Computed values

magnesium cadmium telluride (Mg3CdTe4) in No. 215, gallium dopant on a cadmium site, chemically ordered alloy, elemental reservoirs (Δμ_i = 0 for all species) by hybrid DFT (HSE06) (remark: not checked against measurements) → E_form (E_F at midgap) 0.58 eV, equilibrium charge state for a mid-gap Fermi level 1 e, formation energy E_f of the defect with charge +1 for a Fermi level at the top of the valence band -0.79 eV, formation energy E_f of the defect with charge 0 for a Fermi level at the top of the valence band 1.29 eV, formation energy E_f of the defect with charge -1 for a Fermi level at the top of the valence band 3.43 eV